{"formula": "C12H8F3N3O", "sg": "P-1", "xc": "r²SCAN+rVV10", "number of electrons in occupied 2p states per N atom": 3.6, "mean energy of the filled nitrogen 2p states measured from the valence band edge [eV]": -4.45, "number of electrons in occupied 2p states per F atom": 5.2, "mean energy of the filled fluorine 2p states measured from the valence band edge [eV]": -5.79}
{"formula": "Ba2SrAg3O6", "sg": "P4/mmm", "xc": "r²SCAN", "volume [Å³ per atom]": 17.3}